magnesium oxide (MgO), (110) surface plane, d_slab = 6.0 Å by DFT (LDA) (remark: doubtful: it includes the strain energy of another functional's geometry) -> surface energy σ 2.5 J m-2 [expt.: MgO (Fm-3m): mean surface energy 1 J/m² (298 K, in vacuum or inert gas)]
(110) TiVN2 surface (P4/mmm), d_slab = 4.1 Å by DFT-PBEsol -> surface energy σ 1.3 J m-2
(001) B1 manganese(II) oxide surface, d_slab = 6.5 Å by optB88-vdW (remark: not the ground state) -> surface energy σ 1.0 J m-2
(101) Zr2Au surface (I4/mmm), d_slab = 15.7 Å by DFT-PBEsol -> surface energy σ 1.9 J m-2